We ran PBEsol on the Ru vacancy at the Si-terminated RuSi(111) surface (CsCl structure) (non-reconstructed surface, lowest-γ termination) (remark: not checked against measurements; this ideal face wouldn't be stable in equilibrium) and found that its E_f^eff at 300 °C (relative to stoichiometric bulk) is 0.75 eV.

We ran RPBE//rev-vdW-DF2 on MoO(NH)Cl* dissociation to MoONCl* and H* on the Mo/N termination of β-Mo₂N(001) and found that its forward activation barrier from the adsorbed reactant is 0.97 eV.

When the displacement of 2 H₂O from aqueous [Ga(H₂O)₆]³⁺ by one C₄H₂O₄²⁻ ion to form [Ga(C₄H₂O₄)(H₂O)₄]⁺ (ligand, in any protonation state: maleate) is calculated with r2SCAN-D4/SMD//B3LYP-D4 with no outer waters (remark: the same calculation in ωB97M-V/SMD missed its lab check; the method's mean absolute error on like measurements is 8.8 log units), the log10 of the complex formation constant at 25 °C is 21.4.

We ran r2SCAN+rVV10 on rev-vdW-DF2 geometries on an ordered monolayer of the alkene C13H26 (Si-H* + R-CH=CH2 → Si-CH2CH2R*, R = undecyl) on H-terminated Si(111) (one H per surface Si atom) (coverage 3.13 molecules nm⁻², 2 per surface cell) (remark: this kind of calculation missed its lab check; such changes were mostly too negative) and found that its work function change upon coating (vacuum level shift, no band bending) is -0.61 eV.

We ran r2SCAN on an O atom (bonded to 2 Ga and 1 Zn; to 2 Ga and 2 Zn without the defect; 2.74 Å from the defect) at an O vacancy holding one H (charge -1; as H on metal; the missing O was bonded to 2 Ga and 1 Zn; nearest metals Ga at 1.7 Å, Ga at 1.8 Å, Zn at 3.1 Å, Zn at 3.3 Å and In at 3.4 Å) in amorphous InGaZnO4 of low density (5.24 g/cm³) (remark: not checked against measurements; a learned potential made the glass; metals trap two of the electrons, and in HSE06 such forms are almost never as stable as charge +1; without the cell's charged background, about 0.2 eV higher per unit of positive charge; with the core hole its sign may differ) and found that its initial-state contribution to the O 1s binding energy shift from the average over O atoms in the defect-free film is 0.05 eV and its defect-induced initial-state shift in the O 1s binding energy of the same atom is -0.30 eV.

When lanthanum and niobium co-doped tetragonal-phase ZrO₂ (P42/nmc), at 3.12% and 3.12% of cation sites, respectively (relaxed lattice parameters and positions (zero stress), one Zr₃₀LaNbO₆₄ SQS, no configurational averaging) is calculated with PBEsol (remark: the same calculation in r2SCAN+rVV10 missed its lab check), the εr^S (static, mean) is 53.1, the lowest principal low-frequency permittivity at constant strain, electronic plus ionic is 20.7, the intermediate principal static dielectric constant (strain-clamped) is 64.9 and the highest principal static relative permittivity at constant strain is 73.7.

We ran transition-state theory on optB88-vdW//r2SCAN+rVV10 on the reaction O-[C3H9Si]* + CoCp2 → O-Co(C5H5)* + [C3H9Si]C5H5 (CoCp2 = bis(cyclopentadienyl)cobalt) at a full inhibitor layer of (dimethylamino)trimethylsilane (bound by SiMe3(NMe2) + H* → SiC3H9* + C2H7N; 0.7 per nm²) on SiOCH, modeled as methylated amorphous SiO₂ with 2.8 Si-CH₃ and 1.4 OH per nm² (1.45 nm² surface unit cell, gas-phase pressure of 10 Pa) (remark: not checked against measurements; a higher saddle may lie on the way; from a constrained structure, not a true saddle; one patch of a glass that a learned potential made; the slab may have a lower form; with estimated vibrations) and found that its common logarithm of the forward reaction rate coefficient (per second, from the adsorbed state) at 250 °C is -14.1.

We ran ωB97X-D3(BJ) on gaseous SiF3(OSiH3)⁻ (doublet, anion of: trifluoro(siloxy)silane) (remark: the ion is at best metastable) and found that its zero-point energy is 1.020 eV.